* NaLuTi2O6 (Amm2): r2SCAN electron effective mass m* 1.62 m0
* MgLaScO4 (I4mm): r2SCAN electron effective mass m* 0.65 m0
* cubic double perovskite Sr2CrReO6, +3% biaxial strain in the (111) plane: PBE (remark: doubtful) density of electronic states g(E) within roughly 0.2 eV on either side of the Fermi level 0.267 states/eV per atom, spin polarisation of the electronic states near the Fermi level -99.99 %, maximum atom-resolved spin moment 2.388 Bohr magnetons, strain energy 19.12 meV/atom, mean in-plane normal stress in the tension-positive convention 8.389 GPa
* Bi2InGaO6 (P-3m1): SevenNet-l3i5 (machine-learned potential) heat of formation -1.1 eV atom⁻¹